Computed values

compound & symmetry & functional & magnetization M [μ_B/atom] \\
\hline
trigonal CeLi$_2$As$_2$ & No. 164 & GGA-PBE & 0.00 \\
ScNiAl & Pnma & GGA-PBE & 0.00 \\
rhombohedral Ni$_5$O$_8$ & No. 166 & r2SCAN+U & 0.31 \\
RbMo2F7 & I4/mmm & r2SCAN+U & 0.00 \\
CaAgP & Pnma & r2SCAN meta-GGA & 0.00 \\
hexagonal Ru$_3$YB$_2$ & No. 191 & r2SCAN meta-GGA & 0.00 \\
tetragonal MnTiH$_4$ & No. 141 & GGA-PBEsol & 0.00 \\
LaRh6Ge4 & P-6m2 & r2SCAN meta-GGA & 0.00 \\
CsPtSb & P-6m2 & r2SCAN meta-GGA & 0.00 \\
SrPd2AuSb & P4/nmm & GGA-PBE & 0.00 \\
monoclinic Ag$_3$Tl$_2$KS$_3$ & No. 11 & r2SCAN+rVV10 & 0.00 \\
trigonal TiHg$_2$RbF$_6$ & No. 149 & r2SCAN+U & 0.00 \\
cubic Ni$_3$Zr$_3$Sb$_4$ & No. 220 & GGA-PBE & 0.00 \\
tetragonal SnMg$_2$S$_4$ & No. 82 & r2SCAN+rVV10 & 0.00 \\
Li2CaGe & P63mc & HSE06 hybrid DFT & 0.00 \\
monoclinic MoOCl & No. 11 & r2SCAN+rVV10 & 0.00 \\